KPb2NpBr8 (#10) by r2SCAN+rVV10 -> μ_Np 3.75 μ_B
CaMg9Pd3 (#12) by r2SCAN -> mean Bader atomic volume of calcium 16.0 Å3, mean Bader atomic volume of magnesium 10.7 Å3, mean Bader atomic volume of palladium 50.3 Å3
Ra3Fe2O8 (#166) by r2SCAN+U -> m_e* in the ab plane 2.0 mₑ, electron effective mass m_e* along the c direction 15 mₑ
C15H18N2O5 (P-1) by r2SCAN+rVV10 -> ΔE(VB1–VB2) 0.04 eV
C13H18N4S (#2) by r2SCAN+rVV10 -> elastic shear modulus 3.9 GPa, Young's modulus 10.4 GPa, Poisson coefficient 0.34, ρ 1.34 g/cc, bulk modulus under hydrostatic loading 10.5 GPa, universal elastic anisotropy index 1.2
Ba2Ag2Al3 (#12) by r2SCAN -> N(E_F) 0.53 per eV per atom
AgC3O2N4H3 (#2) by r2SCAN+rVV10 -> Pugh's ratio B/G 2.36, longitudinal acoustic velocity 3.66 km/s, transverse acoustic velocity 1.91 km/s, mean sound speed 2.13 km/s, Debye temp. 293 K, minimum lattice thermal conductivity 0.89 W/(m K)
YRhIrGa2 (#119) by r2SCAN -> volume per atom 17.7 Å³ per atom
Na2Cu2PuS4 (#12) by r2SCAN -> principal component of the electric field gradient at the sodium site 0.51 ×10²¹ V/m², quadrupole asymmetry parameter for sodium 0.44, Na quadrupolar coupling constant C_Q (absolute value) 1.28 MHz, highest nuclear quadrupole resonance frequency of sodium 0.663 MHz, principal component of the electric field gradient at the copper site 0.85 ×10²¹ V/m², quadrupole asymmetry parameter for copper 0.78
BaNiTiS3 (Cmcm) by r2SCAN (remark: metallic, and in good metals electrons carry most of the heat) -> Pugh's ratio B/G 1.66, longitudinal acoustic velocity 5.32 km/s, transverse acoustic velocity 3.07 km/s, mean sound speed 3.41 km/s, Debye temp. 378 K, minimum lattice thermal conductivity 0.88 W/(m K)
ScPt2Si2 (#129) by r2SCAN -> principal component of the electric field gradient at the scandium site 2.26 ×10²¹ V/m², quadrupole asymmetry parameter for scandium 0.00, Sc quadrupolar coupling constant C_Q (absolute value) 12.0 MHz, highest nuclear quadrupole resonance frequency of scandium 2.58 MHz
C6H9ClCuN2O4 (P-1) by r2SCAN+rVV10 -> second-order elastic constant C45 -1.0 GPa, second-order elastic constant C46 9.7 GPa, second-order elastic constant C56 2.2 GPa
Np2Pt2In (P4/mbm) by r2SCAN -> Np 6d orbital occupancy per atom 2.3, Np 6d-band center vs. E_F (occupied states) -3.11 eV, Np 5f orbital occupancy per atom 4.1, Np 5f-band center vs. E_F (occupied states) -0.89 eV, Pt 5d orbital occupancy per atom 8.8, Pt 5d-band center vs. E_F (occupied states) -3.67 eV
Co2RhSe4 (#2) by r2SCAN (remark: metallic, and in good metals electrons carry most of the heat) -> Pugh's ratio B/G 1.77, longitudinal acoustic velocity 4.65 km/s, transverse acoustic velocity 2.64 km/s, mean sound speed 2.93 km/s, Debye temp. 336 K, minimum lattice thermal conductivity 0.82 W/(m K)
Sc3Rh2In (#123) by r2SCAN -> orbital-resolved DOS at E_F for Sc 3d (eV⁻¹ per Sc atom) 0.44, orbital-resolved DOS at E_F for Rh 4d (eV⁻¹ per Rh atom) 0.30, orbital-resolved DOS at E_F for In 5s (eV⁻¹ per In atom) 0.040, orbital-resolved DOS at E_F for In 5p (eV⁻¹ per In atom) 0.37
Hf4AuC2 (Cmcm) by r2SCAN -> principal component of the electric field gradient at the carbon site -0.16 ×10²¹ V/m², quadrupole asymmetry parameter for carbon 0.59
Na2SeS (#187) by r2SCAN + spin-orbit coupling -> spin splitting of the valence band 0.00 meV, conduction band spin-splitting energy 0.00 meV
Ba3Au2As4 (#12) by r2SCAN+rVV10 -> As 4p orbital occupancy per atom 4.2, As 4p-band center vs. E_F (occupied states) -2.58 eV
CdH2SBr2 (#36) by r2SCAN+rVV10 -> energy above hull (E_hull) 39 meV atom⁻¹, cohesive energy of the solid 2.58 eV atom⁻¹, ρ 3.96 g/cc
AgCrSe2 (#166) by r2SCAN -> m_e* 0.66 mₑ
Ti6CuAl5 (#65) by r2SCAN -> elastic shear modulus 74.5 GPa, Young's modulus 184 GPa, Poisson coefficient 0.24, ρ 4.22 g/cc, bulk modulus under hydrostatic loading 117 GPa, universal elastic anisotropy index 1.4
BaCu2F8 (P-1) by r2SCAN -> Ba 5p orbital occupancy per atom 6.0, Ba 5p-band center vs. VBM (occupied states) -9.01 eV, Cu 3d orbital occupancy per atom 8.7, Cu 3d-band center vs. VBM (occupied states) -3.61 eV, F 2p orbital occupancy per atom 5.7, F 2p-band center vs. VBM (occupied states) -2.25 eV
Ta6CN2 (#162) by r2SCAN -> unscreened Drude plasma energy 3.99 eV, lowest bare plasma energy over all polarisations 3.57 eV, lowest volume plasmon energy E_p 22.89 eV, solar absorptance of an opaque sample 46 %, daylight transmittance of a 10 nm film 20 %, width of the energy range where the principal components of Re ε differ in sign 0.00 eV
K2Na2NpS4 (#12) by r2SCAN+rVV10 -> volume per atom 28.5 Å³ per atom
Nb2V5Mo5 (C2/m) by r2SCAN -> mean Bader atomic volume of niobium 15.5 Å3, mean Bader atomic volume of vanadium 11.7 Å3, mean Bader atomic volume of molybdenum 18.1 Å3
LiPO2F2 (#15) by r2SCAN -> energy above hull (E_hull) 0.0 meV atom⁻¹, cohesive energy of the solid 4.77 eV atom⁻¹, ρ 2.04 g/cc
CrNi5 (#65) by r2SCAN -> elastic shear modulus 103 GPa, Young's modulus 264 GPa, Poisson coefficient 0.28, ρ 8.82 g/cc, bulk modulus under hydrostatic loading 196 GPa, universal elastic anisotropy index 0.97
Ca2AgAu3Ge4 (#115) by r2SCAN -> volume per atom 20.6 Å³ per atom
C14H10N4 (P-1) by r2SCAN+rVV10 -> second-order elastic constant C24 -0.9 GPa, second-order elastic constant C25 0.6 GPa, second-order elastic constant C26 0.9 GPa, second-order elastic constant C34 5.8 GPa, second-order elastic constant C35 21.4 GPa, second-order elastic constant C36 -2.4 GPa
MgMn5O7F (#160) by HSE06 -> calculated lowest direct bandgap 2.42 eV
Mg2Rh4GaSn (P4/mmm) by r2SCAN -> enthalpy of formation -0.71 eV atom⁻¹
Na3PdCr2S6 (#12) by r2SCAN -> enthalpy of formation -1.05 eV atom⁻¹